Computed values

compound & symmetry & system & method & remark & result \\
\hline
MoRu$_{5}$ & P-6m2, no. 187 & - & PBE & - & density of states within about 0.2 eV of the Fermi level 0.969 states/eV per atom \\
ZrO2 & P42/nmc & +2% uniaxial strain along [110] & rigid-ion Morse (force field) & doubtful & energy relative to the unstrained cell 8.511 meV/atom; uniaxial stress, positive in tension 12.30 GPa \\
wurtzite boron phosphide & P6$_{3}$mc, no. 186 & P = 1.5 GPa & PBEsol & - & change in volume -0.867 % \\
K$_{2}$CdCl$_{4}$ & I4/mmm, no. 139 & - & r2SCAN & doubtful & hole mass (harmonic mean over directions) 2.043 m_e \\